Calculated properties

C4Si2TaTi (space group P3m1), vanadium atom occupying a Ti lattice site, substituted fraction x = 1/4
functional: DFT-PBE
energy of substitution: 0.66 eV

zinc-blende TiC (space group F-43m), (110) surface, 8.3 Å film
functional: DFT-PBE
surface formation energy: 1.99 J m-2
lab value: TiC (Fm-3m): mean surface energy = 1.19 J/m² (face)

Si (silicon), (001)-oriented surface, H-passivated thin film, t = 5.4 Å
functional: DFT-HSE06
calculated bandgap: 2.76 eV
lab value: bulk Si (diamond structure, Fd-3m): band gap = 1.12 eV

CrCsP2Te7 (space group C2)
functional: SCAN
net magnetization: 0.27 μB/atom

Sb2S3 (antimony trisulfide) (space group R-3m), Pb_Sb, 7.14% Pb doping, -0.5% biaxial strain in the (0001) plane
functional: DFT-r2SCAN
calculated largest eigenvalue gap in the neighborhood of the Fermi level: 0.489 eV
calculated occupied-unoccupied gap: 0.000 eV
lab value: undoped Sb2S3 (orthorhombic): band gap = 1.7 eV (0 K, approximate)

ordered Sc0.75In0.25N (space group P4/mmm), ε_biaxial = -2.4%, strain plane (001)
functional: DFT-PBE
unit-cell parameter a: 4.462 angstrom
unit-cell parameter c: 4.652 angstrom

α-lanthanum dicarbide, H_i^{×}, cell size N_atoms = 24
functional: DFT-PBE
D(E) averaged from about 0.4 eV below to about 0.4 eV above EF: 0.325 states/eV per atom

InN4Sc2Y (space group R-3m), v_In^{×}, cell size N_atoms = 32
functional: DFT-r2SCAN
remark: doubtful
total spin magnetic moment of the cell: 0.983 Bohr magnetons